Relaxed structures from a DFT study of interstitial Zn at the As core of the perfect 60° dislocation in GaAs (F-43m)

They can include metastable forms and reference structures, such as a clean host or a free molecule. Learned potentials proposed many of the starting structures, and made any amorphous part.

The defect in the dipole's cell (As288Ga288Zn, charge +2), relaxed in r2SCAN:
577
Lattice="18.9511 -19.7375 -0.8986 22.6495 19.7375 0.508 0 0 16.0337" pbc="T T T"
As 24.826 -0.434 -0.227
As 23.018 -3.71 0.013
Ga 18.346 -2.877 -0.001
Ga 25.324 -2.869 0.016
Ga 23.185 -6.173 0.143
As 16.104 -3.746 0.088
As 20.656 -16.861 0.207
Ga 23.043 -16.032 0.198
As 23.201 -13.564 0.233
As 25.614 -10.273 0.233
Ga 20.932 -9.454 0.224
As 20.878 -6.993 0.165
As 27.959 -6.911 0.212
Ga 16.274 -6.193 0.224
As 30.336 -3.43 0.191
Ga 16.129 -16.032 0.267
As 16.282 -13.578 0.326
Ga 25.56 -12.762 0.256
Ga 18.585 -12.739 0.266
As 18.628 -10.283 0.268
Ga 27.956 -9.424 0.281
Ga 30.302 -5.982 0.277
Ga 14.075 -9.486 0.387
As 14.019 -7.061 0.396
Ga 11.659 -3.048 0.443
As 11.79 -10.288 0.507
Ga 32.874 -2.733 0.496
As 11.184 -0.671 0.457
Ga 9.463 -6.375 0.611
As 7.158 -7.062 0.723
As 9.462 -3.974 0.727
As 40.399 -0.434 0.671
As 33.502 -0.315 0.739
Ga 35.91 0.449 0.693
As 36.468 2.871 0.836
Ga 5.156 -2.875 0.875
Ga 32.146 3.967 1.007
Ga 34.45 7.041 0.958
As 5.71 -0.45 1.081
Ga 1.156 0.448 1.063
Ga 8.1 0.413 1.134
As 29.91 3.11 1.14
As 32.139 6.356 1.058
As 8.853 2.778 1.176
Ga 27.57 7.067 1.239
Ga 29.818 10.265 1.161
Ga 11.403 3.494 1.296
As 11.333 6.029 1.266
Ga 13.675 6.945 1.337
As 13.667 9.459 1.282
As 27.526 9.488 1.255
Ga 22.98 10.278 1.35
Ga 25.326 13.578 1.336
Ga 25.456 3.739 1.413
As 18.423 6.159 1.415
As 25.322 6.184 1.353
Ga 20.729 6.986 1.407
As 20.677 9.446 1.378
Ga 16.013 10.281 1.353
As 23.025 12.735 1.378
As 16.063 12.766 1.357
Ga 18.421 13.56 1.399
As 25.491 16.035 1.415
As 16.279 2.848 1.48
As 23.22 2.859 1.507
Ga 18.582 3.696 1.501
As 18.607 16.024 1.461
Ga 20.974 16.865 1.471
As 14.456 -0.527 1.569
Ga 16.696 0.401 1.673
Ga 23.624 0.421 1.733
As 21.366 -0.441 1.751
As 28.276 -0.357 1.773
As 19.522 -3.716 2.026
Ga 21.8 -2.882 1.988
As 26.604 -3.654 2.066
Ga 14.936 -2.926 2.074
Ga 28.949 -2.768 2.123
Ga 30.271 0.904 2.065
Ga 19.544 -16.017 2.22
Ga 22.045 -12.737 2.241
As 22.098 -10.272 2.23
Ga 24.426 -9.453 2.228
As 17.424 -7.009 2.23
As 24.391 -6.978 2.164
Ga 19.704 -6.172 2.161
Ga 26.716 -6.132 2.191
As 17.207 -16.879 2.258
As 19.716 -13.56 2.263
Ga 15.188 -12.729 2.346
As 29.123 -10.308 2.301
Ga 17.489 -9.458 2.278
As 31.476 -6.881 2.311
As 15.206 -10.294 2.377
Ga 12.875 -6.279 2.418
As 12.759 -3.863 2.421
Ga 10.64 -9.523 2.53
Ga 33.853 -6.117 2.456
As 34.008 -3.633 2.507
As 10.612 -7.118 2.586
Ga 36.44 -2.858 2.571
As 36.958 -0.427 2.689
Ga 39.334 0.428 2.682
Ga 6.067 -6.223 2.75
Ga 8.44 -3.094 2.784
Ga 32.57 0.732 2.786
As 6.148 -3.788 2.85
Ga 35.47 3.79 2.86
As 35.548 6.213 2.94
As 2.261 -0.415 3.041
As 33.18 3.085 2.979
As 9.042 -0.731 3.093
Ga 4.635 0.438 3.08
As 5.208 2.862 3.109
Ga 31.004 7.108 3.086
As 30.97 9.51 3.142
Ga 7.644 3.643 3.164
Ga 28.769 3.9 3.163
As 7.766 6.125 3.171
As 28.726 6.307 3.225
Ga 10.145 6.907 3.248
As 12.688 2.72 3.33
As 24.117 9.453 3.346
Ga 12.493 10.329 3.264
Ga 26.397 10.297 3.275
As 26.421 12.735 3.323
As 26.606 2.912 3.423
Ga 15.012 3.654 3.437
As 14.894 6.134 3.363
As 21.894 6.16 3.415
Ga 17.224 6.976 3.403
Ga 24.172 7.004 3.361
As 17.187 9.45 3.365
Ga 19.517 10.267 3.381
As 19.571 12.732 3.397
Ga 21.898 13.564 3.392
Ga 24.42 16.888 3.436
Ga 13.153 0.252 3.453
As 19.781 2.86 3.528
Ga 22.055 3.705 3.496
As 22.088 16.023 3.456
As 17.904 -0.442 3.722
Ga 20.168 0.414 3.715
Ga 27.047 0.496 3.725
As 24.826 -0.434 3.78
As 23.017 -3.711 4.023
Ga 18.342 -2.877 4.008
Ga 25.322 -2.869 4.025
As 16.102 -3.747 4.097
As 20.646 -16.86 4.218
Ga 23.02 -16.023 4.216
As 23.195 -13.559 4.248
As 25.61 -10.271 4.245
Ga 20.933 -9.456 4.235
As 20.877 -6.994 4.175
As 27.958 -6.917 4.219
Ga 16.271 -6.191 4.234
Ga 23.184 -6.175 4.154
As 30.334 -3.433 4.198
Ga 16.131 -16.03 4.277
As 16.282 -13.576 4.337
Ga 25.553 -12.757 4.268
Ga 18.585 -12.737 4.277
As 18.627 -10.281 4.279
Ga 27.955 -9.433 4.285
Ga 30.299 -5.987 4.283
Ga 14.074 -9.485 4.396
As 14.017 -7.061 4.404
Ga 11.641 -3.012 4.432
As 11.132 -0.636 4.395
As 11.79 -10.289 4.51
Ga 32.869 -2.735 4.503
Ga 9.47 -6.38 4.619
As 7.161 -7.06 4.726
As 9.47 -3.993 4.731
As 40.418 -0.434 4.669
As 33.494 -0.315 4.748
Ga 35.901 0.451 4.701
As 36.469 2.872 4.845
Ga 5.15 -2.864 4.877
Ga 32.146 3.966 5.014
Ga 34.45 7.041 4.964
As 5.697 -0.448 5.078
Ga 8.112 0.343 5.061
Ga 1.186 0.444 5.051
As 29.911 3.107 5.149
As 32.139 6.354 5.066
As 8.828 2.746 5.152
Ga 27.571 7.068 5.246
Ga 29.817 10.268 5.168
Ga 11.364 3.472 5.283
As 11.325 6.014 5.268
Ga 13.665 6.936 5.341
As 13.663 9.453 5.288
As 27.527 9.489 5.262
Ga 25.325 13.581 5.343
Ga 25.457 3.74 5.421
As 18.418 6.157 5.42
As 25.323 6.184 5.36
Ga 20.725 6.985 5.413
As 20.675 9.445 5.384
Ga 16.01 10.278 5.359
Ga 22.979 10.278 5.357
As 23.024 12.735 5.385
As 16.064 12.764 5.363
Ga 18.423 13.56 5.404
As 25.49 16.035 5.422
As 16.269 2.844 5.478
As 23.223 2.859 5.514
Ga 18.575 3.694 5.505
As 18.614 16.024 5.464
Ga 20.986 16.866 5.47
As 14.446 -0.533 5.569
Ga 16.682 0.396 5.677
Ga 23.628 0.421 5.742
As 21.371 -0.441 5.758
As 28.276 -0.358 5.782
As 19.52 -3.715 6.036
Ga 21.799 -2.882 5.997
As 26.604 -3.656 6.073
Ga 14.934 -2.923 6.082
Ga 28.948 -2.769 6.131
Ga 30.27 0.903 6.079
Ga 19.543 -16.019 6.233
As 22.098 -10.274 6.243
Ga 24.427 -9.458 6.242
As 17.42 -7.005 6.241
As 24.391 -6.981 6.175
Ga 19.702 -6.171 6.171
Ga 26.716 -6.134 6.198
As 17.207 -16.881 6.268
As 19.716 -13.562 6.274
Ga 22.046 -12.739 6.256
As 29.123 -10.313 6.308
Ga 17.486 -9.454 6.288
As 31.476 -6.883 6.317
Ga 15.186 -12.726 6.357
As 15.203 -10.29 6.388
Ga 12.871 -6.268 6.421
As 12.752 -3.852 6.408
Ga 10.643 -9.535 6.537
Ga 33.853 -6.118 6.462
As 34.008 -3.634 6.511
As 10.617 -7.135 6.59
Ga 36.44 -2.859 6.572
As 36.958 -0.428 6.69
Ga 39.334 0.427 6.676
Ga 6.066 -6.227 6.751
As 6.145 -3.793 6.848
Ga 8.44 -3.108 6.765
Ga 32.57 0.733 6.798
Ga 35.47 3.792 6.868
As 35.546 6.215 6.949
As 2.25 -0.418 7.05
As 33.18 3.086 6.988
As 9.037 -0.741 7.067
Ga 4.621 0.435 7.067
As 5.204 2.856 7.114
Ga 7.644 3.63 7.136
Ga 31.003 7.106 7.093
As 30.97 9.508 7.148
Ga 28.769 3.899 7.17
As 7.766 6.114 7.176
As 28.726 6.305 7.232
Ga 10.144 6.901 7.247
As 12.688 2.723 7.321
Ga 12.492 10.327 7.269
Ga 26.396 10.295 7.281
As 26.42 12.732 7.329
Ga 13.142 0.26 7.442
As 26.606 2.91 7.431
Ga 15.015 3.654 7.437
As 14.894 6.133 7.368
As 21.895 6.16 7.42
Ga 17.225 6.975 7.409
Ga 24.173 7.003 7.367
As 17.187 9.449 7.372
As 24.117 9.452 7.353
Ga 19.516 10.266 7.388
As 19.569 12.731 7.404
Ga 21.896 13.562 7.398
Ga 24.414 16.885 7.439
As 19.784 2.861 7.53
Ga 22.057 3.706 7.501
As 22.084 16.021 7.463
As 17.911 -0.441 7.721
Ga 20.174 0.415 7.721
Ga 27.047 0.495 7.734
As 24.826 -0.434 7.79
As 23.018 -3.71 8.031
Ga 18.34 -2.876 8.018
Ga 25.323 -2.87 8.033
As 16.095 -3.738 8.11
As 20.653 -16.865 8.23
Ga 23.04 -16.038 8.233
Ga 20.931 -9.454 8.243
As 20.877 -6.993 8.183
As 27.959 -6.916 8.225
Ga 16.268 -6.184 8.246
Ga 23.184 -6.173 8.162
As 30.336 -3.432 8.206
Ga 16.129 -16.033 8.285
As 16.282 -13.579 8.345
As 23.2 -13.571 8.263
Ga 25.563 -12.779 8.282
Ga 18.584 -12.738 8.285
As 18.627 -10.282 8.286
As 25.616 -10.285 8.258
Ga 27.956 -9.431 8.29
Ga 30.301 -5.985 8.289
Ga 14.071 -9.475 8.407
As 14.01 -7.047 8.412
Ga 11.637 -3.011 8.419
As 11.116 -0.64 8.372
As 11.789 -10.288 8.523
Ga 32.874 -2.734 8.51
Ga 9.469 -6.409 8.617
As 7.156 -7.07 8.729
As 9.476 -4.023 8.705
As 40.394 -0.436 8.67
Ga 35.911 0.45 8.709
As 33.502 -0.315 8.756
Ga 5.142 -2.888 8.873
As 36.467 2.872 8.853
Ga 1.149 0.445 9.042
Ga 8.054 0.359 8.987
Ga 32.146 3.968 9.023
Ga 34.451 7.041 8.975
As 5.67 -0.464 9.076
As 8.845 2.73 9.13
As 32.139 6.356 9.075
As 29.91 3.109 9.158
Ga 29.815 10.259 9.173
Ga 11.39 3.48 9.278
As 11.332 6.018 9.274
Ga 13.675 6.941 9.347
Ga 27.569 7.064 9.253
As 13.665 9.456 9.294
As 27.524 9.483 9.268
Ga 25.321 13.573 9.349
Ga 25.455 3.738 9.429
As 18.425 6.16 9.424
As 25.321 6.182 9.368
Ga 20.73 6.986 9.419
As 20.676 9.445 9.391
Ga 16.012 10.279 9.366
Ga 22.979 10.276 9.364
As 23.021 12.732 9.392
As 16.062 12.765 9.37
Ga 18.42 13.559 9.41
As 25.48 16.027 9.427
As 16.285 2.85 9.477
As 23.22 2.858 9.522
Ga 18.587 3.698 9.508
As 18.605 16.023 9.469
Ga 20.971 16.862 9.471
As 14.46 -0.516 9.563
Ga 16.704 0.401 9.674
As 21.368 -0.441 9.769
As 28.277 -0.358 9.79
Ga 23.626 0.42 9.751
As 19.523 -3.715 10.041
Ga 21.801 -2.881 10.004
As 26.605 -3.656 10.081
Ga 14.938 -2.909 10.102
Ga 28.95 -2.769 10.139
Ga 30.272 0.904 10.083
Ga 19.542 -16.021 10.239
As 22.098 -10.272 10.249
Ga 24.427 -9.456 10.246
As 17.423 -7.008 10.246
As 24.392 -6.98 10.181
Ga 19.703 -6.171 10.179
Ga 26.717 -6.134 10.205
As 17.207 -16.881 10.276
As 19.715 -13.564 10.281
Ga 22.044 -12.737 10.262
As 29.126 -10.301 10.313
Ga 17.487 -9.457 10.295
As 31.478 -6.876 10.325
Ga 15.186 -12.728 10.363
As 15.203 -10.292 10.392
Ga 12.867 -6.259 10.433
As 12.743 -3.827 10.419
Ga 33.857 -6.113 10.47
As 34.011 -3.631 10.521
Ga 10.643 -9.532 10.551
As 10.614 -7.127 10.604
Ga 36.444 -2.857 10.584
Ga 8.437 -3.189 10.732
As 36.964 -0.427 10.703
Ga 39.341 0.425 10.693
Ga 6.061 -6.242 10.755
Ga 32.572 0.732 10.804
As 6.119 -3.809 10.861
Ga 35.469 3.79 10.878
As 9.016 -0.777 10.977
As 2.199 -0.421 11.038
Ga 4.559 0.419 11.04
As 33.179 3.085 10.996
As 35.546 6.213 10.959
As 5.228 2.824 11.142
Ga 7.684 3.586 11.117
Ga 31.003 7.108 11.102
Ga 28.769 3.9 11.18
As 7.786 6.087 11.199
As 28.725 6.307 11.241
As 30.969 9.511 11.157
As 12.724 2.805 11.35
Ga 10.159 6.918 11.251
Ga 12.499 10.337 11.276
Ga 26.394 10.286 11.288
As 26.412 12.721 11.337
As 26.605 2.912 11.439
Ga 15.066 3.686 11.443
As 14.913 6.16 11.377
As 21.892 6.157 11.43
Ga 17.242 6.987 11.415
Ga 24.171 6.999 11.376
As 24.113 9.446 11.361
As 17.193 9.459 11.38
Ga 19.52 10.269 11.395
As 19.566 12.732 11.411
Ga 21.89 13.559 11.403
Ga 24.388 16.877 11.435
Ga 13.323 0.401 11.476
As 19.781 2.861 11.541
Ga 22.056 3.704 11.511
As 22.064 16.018 11.465
As 17.903 -0.44 11.734
Ga 20.17 0.415 11.732
Ga 27.048 0.496 11.742
As 24.827 -0.434 11.798
As 23.019 -3.71 12.038
Ga 18.35 -2.875 12.024
Ga 25.324 -2.869 12.041
As 16.108 -3.748 12.109
As 11.22 -0.714 12.059
As 20.654 -16.861 12.235
Ga 23.035 -16.032 12.233
Ga 20.932 -9.454 12.25
As 20.878 -6.993 12.19
As 27.96 -6.915 12.235
Ga 23.185 -6.173 12.168
As 30.337 -3.431 12.215
Ga 16.129 -16.033 12.293
As 23.199 -13.567 12.264
Ga 25.559 -12.77 12.282
Ga 18.584 -12.739 12.292
As 18.628 -10.283 12.293
As 25.616 -10.28 12.259
Ga 27.957 -9.43 12.301
Ga 16.273 -6.196 12.252
Ga 30.302 -5.985 12.3
As 16.281 -13.579 12.352
Ga 14.072 -9.482 12.41
As 14.014 -7.054 12.414
As 11.789 -10.289 12.534
Ga 11.639 -3.13 12.492
Ga 32.874 -2.734 12.52
Ga 9.466 -6.413 12.638
As 7.151 -7.065 12.742
As 9.442 -4.01 12.731
As 40.413 -0.434 12.689
Ga 35.909 0.449 12.718
As 33.501 -0.315 12.764
Ga 5 -3.014 12.884
Zn 7.611 -0.609 12.9
As 36.467 2.871 12.862
Ga 32.145 3.967 13.032
Ga 34.45 7.04 12.984
As 5.322 -0.616 13.094
Ga 1.175 0.446 13.072
As 32.138 6.356 13.083
As 9.077 2.973 13.191
As 29.91 3.109 13.166
Ga 29.815 10.261 13.184
Ga 11.53 3.688 13.333
As 11.399 6.156 13.293
Ga 27.569 7.066 13.263
As 13.69 9.502 13.306
As 27.523 9.486 13.278
Ga 9.816 0.693 13.409
Ga 25.455 3.739 13.438
As 18.419 6.156 13.438
As 25.321 6.183 13.377
Ga 13.732 7.01 13.364
Ga 20.724 6.977 13.43
As 20.664 9.434 13.402
Ga 16.033 10.305 13.377
Ga 22.965 10.255 13.374
As 22.989 12.704 13.402
As 16.074 12.783 13.381
Ga 25.283 13.518 13.358
Ga 18.43 13.569 13.422
As 25.373 15.954 13.438
As 16.279 2.852 13.499
As 23.22 2.859 13.531
Ga 18.586 3.695 13.523
As 18.615 16.03 13.483
Ga 20.983 16.867 13.489
As 14.437 -0.518 13.598
Ga 16.694 0.405 13.69
As 21.368 -0.44 13.776
As 28.276 -0.357 13.799
Ga 23.627 0.421 13.759
Ga 21.802 -2.881 14.013
As 19.524 -3.715 14.051
As 26.606 -3.655 14.09
Ga 14.952 -2.928 14.091
Ga 28.95 -2.768 14.148
Ga 30.271 0.904 14.094
Ga 19.542 -16.021 14.248
As 24.393 -6.979 14.188
Ga 19.705 -6.171 14.186
Ga 26.718 -6.133 14.215
As 17.207 -16.881 14.283
As 19.716 -13.563 14.288
Ga 22.044 -12.736 14.267
As 22.099 -10.271 14.255
As 29.126 -10.291 14.33
Ga 17.488 -9.459 14.303
Ga 24.428 -9.455 14.252
As 17.425 -7.01 14.255
As 31.479 -6.873 14.337
Ga 15.187 -12.728 14.37
As 15.204 -10.292 14.399
Ga 12.877 -6.289 14.441
Ga 33.858 -6.112 14.482
As 12.776 -3.862 14.462
As 34.012 -3.63 14.532
Ga 10.642 -9.53 14.561
As 10.614 -7.125 14.62
Ga 36.445 -2.857 14.595
As 36.964 -0.427 14.711
Ga 39.341 0.426 14.703
Ga 6.067 -6.237 14.777
Ga 8.432 -3.157 14.776
Ga 32.572 0.732 14.813
As 6.12 -3.796 14.861
Ga 35.469 3.79 14.886
As 33.179 3.085 15.005
As 35.546 6.213 14.967
As 2.216 -0.413 15.09
As 5.24 2.843 15.117
Ga 31.003 7.108 15.111
As 9.052 -0.733 15.221
Ga 4.582 0.437 15.16
Ga 7.701 3.627 15.202
Ga 28.768 3.901 15.188
As 7.783 6.118 15.189
As 28.725 6.308 15.25
As 30.969 9.511 15.167
Ga 10.158 6.931 15.283
Ga 12.501 10.341 15.293
Ga 26.397 10.291 15.302
As 26.416 12.728 15.347
As 12.713 2.75 15.363
As 26.605 2.912 15.448
As 14.908 6.146 15.392
As 21.893 6.158 15.44
Ga 17.235 6.981 15.432
Ga 24.172 7.001 15.387
As 24.115 9.449 15.371
As 17.191 9.455 15.391
Ga 19.518 10.267 15.408
As 19.567 12.732 15.425
Ga 21.892 13.56 15.422
Ga 13.173 0.27 15.505
Ga 15.041 3.663 15.472
Ga 22.056 3.704 15.521
As 22.07 16.02 15.489
Ga 24.395 16.883 15.475
As 19.781 2.861 15.553
As 17.9 -0.441 15.744
Ga 20.168 0.414 15.738
Ga 27.047 0.497 15.751
